DFT results

Task: estimate the DFT (LDA) result for a (112̄0)-oriented slab of ordered Cd₀.₅Zn₀.₅ (t ≈ 9 Å, outermost Cd atoms replaced with In) (remark: doubtful).
Answer: work function 4.35 eV